| Compound | Symmetry | Method | Remark | n-type doping limit (E_CBM − EF) [eV] |
|---|---|---|---|---|
| monoclinic SrTaF₇ | P2₁/m | r²SCAN with HSE06 band edges | only lower bounds | 0.43 |
| monoclinic ordered Mg₀.₅Cd₀.₅O | Cm | r²SCAN with HSE06 band edges | - | -1.87 |
| tetragonal Hg₄BeSe₅ | I4̄ | r²SCAN+rVV10 with HSE06 band edges | - | -0.52 |
| LiNbCl6 | R-3 | r²SCAN+rVV10 with HSE06 band edges | The perfect crystal gains by a distortion that a defect or a carrier set off in another calculation, so it is probably unstable at 0 K, and these numbers are for the undistorted form | 0.60 |
| Ba2Ge | Pnma | r²SCAN with HSE06 band edges | - | -0.74 |
| rhombohedral ScInS₂ | R3̄m | r²SCAN with HSE06 band edges | - | 0.75 |
| tetragonal BiAl₂Se₄ | P4/nnc | r²SCAN+rVV10 with HSE06 band edges | - | 0.59 |
| C14H10Br2Cu2N4 | C2/c | r²SCAN+rVV10 with HSE06 band edges | only lower bounds | 0.02 |